Simulation summary

(11-20)-oriented PtLa2Se surface (P6_3/mmc), 8.2 Å thin film | DFT (r2SCAN) | density of states within about 0.2 eV of the Fermi level: 0.407 states/eV per atom
CuNiY, slab cut parallel to the (110) plane, thickness t ≈ 9 Å (ordered-cell indices), Zn substitution at the outermost Cu sites | DFT (PBEsol) | density of states within about 0.2 eV of the Fermi level: 0.655 states/eV per atom
(10-11)-oriented AlB2-type scandium diboride surface (P6/mmm), 8.5 Å thin film | DFT (r2SCAN) | density of states within about 0.2 eV of the Fermi level: 0.279 states/eV per atom
(110)-oriented Au2PtMg3 surface (P4/mmm), 11.2 Å thin film | DFT (r2SCAN) (remark: doubtful) | density of states within about 0.2 eV of the Fermi level: 0.329 states/eV per atom